Computed values

[r²SCAN] iron gallium silicide Fe₅Ga₂Si (space group I4/mmm, No. 139): G-modulus = 73 GPa, elastic modulus = 190 GPa
[r²SCAN] Cu2In2SeS3 (space group C2): G-modulus = 26 GPa, elastic modulus = 70 GPa
[r²SCAN] lithium strontium niobium oxide LiSr₂Nb₃O₁₀ (space group I-4m2, No. 119): G-modulus = 59 GPa, elastic modulus = 144 GPa
[r2SCAN+rVV10] Hf₆CO (space group P-31c, No. 163): G-modulus = 86 GPa, elastic modulus = 217 GPa
[r²SCAN] LaZr4Se8 (space group R-3m): G-modulus = 31 GPa, elastic modulus = 77 GPa
[r2SCAN+rVV10] rubidium telluride Rb₂Te₃ (space group Pnma, No. 62): G-modulus = 8 GPa, elastic modulus = 21 GPa
[r2SCAN+U] tungsten molybdenum oxide WMoO₄ (space group Cmmm, No. 65): G-modulus = 100 GPa, elastic modulus = 261 GPa
[r2SCAN+rVV10] thallium cadmium bromide Tl₂CdBr₈ (space group C2/m, No. 12): G-modulus = 8 GPa, elastic modulus = 20 GPa
[r²SCAN] AuCu3-type UIr₃: G-modulus = 134 GPa, elastic modulus = 347 GPa
[r2SCAN+rVV10] CuC₂H₄SI (space group P4/n, No. 85): G-modulus = 9 GPa, elastic modulus = 23 GPa
[r2SCAN+rVV10] lithium titanium cobalt silicide LiTiCoSi (space group F-43m, No. 216): G-modulus = 118 GPa, elastic modulus = 286 GPa
[r²SCAN] BaSrLaBiO₆ (space group P-1, No. 2): G-modulus = 51 GPa, elastic modulus = 133 GPa
[r²SCAN] iron niobium oxide FeNbO₄ (space group I4₁md, No. 109): G-modulus = 95 GPa, elastic modulus = 247 GPa
[r²SCAN] La2IrGa (space group P21/m): G-modulus = 19 GPa, elastic modulus = 51 GPa
[r2SCAN+rVV10] cadmium beryllium sulfide Cd₃BeS₄ (space group Pmn2₁, No. 31): G-modulus = 23 GPa, elastic modulus = 63 GPa
[r²SCAN] MgNb₂Ru₃ intermetallic (space group P-3m1, No. 164): G-modulus = 111 GPa, elastic modulus = 286 GPa